Calculated properties

Formula, Space group, Case, experiment, Theory, Result
Al₂PAs, "Cm, monoclinic", in the Ga₂PAs lattice, -, PBEsol+D3(BJ), computed lowest direct bandgap 1.631 eV
diamond-structure Pb, Fd-3m, -, Pb (Fm-3m): bulk modulus = 42 GPa (adiabatic), PBE, compression modulus 26 GPa
Al₅P₂As₃, "Imm2, orthorhombic", -, -, PBEsol, volume 21.9 Å³/atom
SnSi₃C₂Ge₂, "Amm2, orthorhombic", -, -, MS2, density of states within about 0.2 eV of the Fermi energy 0.198 states/eV per atom
In₂GaAlP₄, "Cm, monoclinic", in the In₂GaAlAs₄ lattice, -, r²SCAN, computed lowest direct bandgap 1.043 eV
Fe₄Co₃Pt, "Im3̄m, cubic", -, -, LDA, density of states within about 0.2 eV of the Fermi energy 1.269 states/eV per atom; spin polarization around the Fermi energy -74.33 %; largest single-site spin moment (m_max) 2.645 Bohr magnetons
NbReS2Se2, P3m1, -, -, r²SCAN, density of states within about 0.2 eV of the Fermi energy 0.693 states/eV per atom
NbMoN₂, "P3̄m1, trigonal", -, -, PET-OMat-S (machine-learned potential), C44 241.8 GPa